[PBEsol] SnMg2SiAs4 (I-4): Θ_D (elastic) = 276.6 K
[MACE-MPA-0 (machine-learned potential)] Al3GaP3Sb (Amm2): Θ_D (elastic) = 394.0 K
[PBEsol] Sc8Si3C3 (C2): Θ_D (elastic) = 481.3 K
[PBEsol] CuRh2V (Ama2): Θ_D (elastic) = 438.9 K
[PBEsol] In4Sb3Se (Pmm2): Θ_D (elastic) = 146.8 K
[SevenNet-l3i5 (machine-learned potential)] CoCu2SiSe4 (I-42m): Θ_D (elastic) = 245.2 K
[PBEsol] Al2InScN4 (P2/m): Θ_D (elastic) = 784.2 K
[HSE06] B4P2BiSb (P-4m2): Θ_D (elastic) = 574.9 K